When Pb2ScSbO6 (R3) is calculated with revTPSS, the formation energy is -1.8 eV/atom. When the (10-1) surface plane of calcium iron scandium oxide CaFeScO4 (P2_1/m) is calculated with r²SCAN+U, the surface energy is 1.4 J/m2. When PbRbAt3 (R3c) is calculated with r²SCAN with spin-orbit coupling, the spin splitting at the valence edge in r2SCAN is 71 meV, the linear coefficient of the valence edge's spin splitting in r2SCAN is 1.37 eV Å, the share of Rashba's pattern in the valence edge's spins in r2SCAN is 100 %, the share of the valence edge's spins on one axis in r2SCAN is 50 % and the overall share of the valence edge's spins on one axis in r2SCAN is 50 %. We ran r²SCAN+rVV10 on the thallium mercury sulfide Tl2HgS4 (I-42m) and found that its magnetic moment is 0.0 μB/atom.